Simulation summary

Formula & Case & Theory & Remark & Result \\
\hline
H-terminated Si(111) (one H per surface Si atom) & etch step (*Si)GeH2Cl + HF(g) → *SiH + GeH2ClF(g) (HF breaking the last Ge-Si back bond), 1.15 nm² supercell & r2SCAN+rVV10 & - & change in the cell's outward dipole (at the transition state, from the surface before the step) -0.10 e Å; Hirshfeld charge of the reacting Si atom (at the transition state) -0.03 e; Hirshfeld charge of the reacting Ge atom (at the transition state) 0.37 e; Hirshfeld charge of the reacting F atom (at the transition state) -0.14 e; Hirshfeld charge of the reacting H atom (at the transition state) 0.06 e; change in the cell's outward dipole (after the step, with any gaseous product gone, from the surface before the step) 0.18 e Å \\
dimerized Si0.5Ge0.5(100)-(2×1) with all dimer atoms singly capped by hydrogen & etch step (*Ge)(*GeH)(*Si)SiF + HF(g) → (*Ge)(*GeH)SiF2 + *SiH (HF breaking the Si-Si back bond), silicon atom with starting bonds of 1.61 Å to fluorine, 2.36 Å to silicon and 2.40 and 2.46 Å to germanium, losing the 2.36 Å bond, 1.22 nm² simulation cell & r2SCAN+rVV10 & one random arrangement of the alloy & change in the cell's outward dipole (at the transition state, from the surface before the step) -0.10 e Å; Hirshfeld charge of the reacting F atom (at the transition state) -0.16 e; Hirshfeld charge of the reacting H atom (at the transition state) 0.02 e; change in the cell's outward dipole (with the products adsorbed, from the surface before the step) -0.09 e Å \\
OH-terminated SiO2(101) (α-cristobalite, single silanols, 4.9 OH nm⁻²) & etch step (*O)3Si(NH2) + HCl(g) → (*O)3SiCl + NH3(g) (HCl replacing NH2), 1.63 nm² supercell & r2SCAN+rVV10 & - & change in the cell's outward dipole (after the step, with any gaseous product gone, from the surface before the step) -0.20 e Å \\
clean Si(001)-2×1, with its top layer of P & neutral Sn atom on Si's site, 2.36 nm² surface cell & r2SCAN+rVV10 & - & change in the cell's outward dipole (with Sn in the second atomic layer, from the slab with Sn in the ninth atomic layer) 0.01 e Å; change in the cell's outward dipole (with Sn in the third atomic layer (between the dimer rows), from the slab with Sn in the ninth atomic layer) 0.02 e Å; change in the cell's outward dipole (with Sn in the fourth atomic layer (between the dimer rows), from the slab with Sn in the ninth atomic layer) 0.00 e Å; change in the cell's outward dipole (with Sn in the fourth atomic layer (under a dimer row), from the slab with Sn in the ninth atomic layer) 0.00 e Å; change in the cell's outward dipole (with Sn in the sixth atomic layer, from the slab with Sn in the ninth atomic layer) 0.01 e Å \\
F-terminated Ge(100)-(2×1) (one F per dimer atom) & etch step (*Ge)2(*GeF)GeF + F2(g) → (*Ge)2GeF2 + *GeF2 (F2 breaking the Ge-Ge dimer bond), 1.28 nm² supercell & r2SCAN+rVV10 & - & change in the cell's outward dipole (after the step, with any gaseous product gone, from the surface before the step) -0.03 e Å \\
clean β-Si3N4(10-10) surface & etch step HF(g) → F (on 1 Si) + H (on 1 N), with the surface's N-Si parted (HF splitting its H-F bond, starting over Si and N), 1.32 nm² supercell & r2SCAN+rVV10 & the product has a lower form & change in the cell's outward dipole (with the products adsorbed, from the surface before the step) 0.07 e Å \\
fluorinated rutile GeO2(110), with 5.6 terminal F and 5.6 bridging F per nm² & etch step *GeF2 + HF(g) → *GeF2-F + H (on 1 O) (HF splitting its H-F bond), at a site with one Ge that starts bonded to O at 1.84, O at 1.84, O at 1.86, O at 1.86, F at 1.92 and F at 1.92 Å, 1.07 nm² cell & r2SCAN+rVV10 & other bonds change too; sensitive to the slab's thickness & change in the cell's outward dipole (at the transition state, from the surface before the step) -0.13 e Å \\
H-covered InP(001)-2×2 & reaction As4(g) → As4* (adsorption of a growth species), one H on each dimer, 1.39 nm² cell & r2SCAN+rVV10 & - & change in the cell's outward dipole (with the molecule adsorbed, from the slab before adsorption) 0.15 e Å \\